DFT results

compound  symmetry  theory  result
hexagonal KHgTl  P63/mmc, No. 194  r²SCAN  volume 32.3 Å³ per atom
LiFeP  P4/nmm  r²SCAN  energy of formation -0.60 eV per atom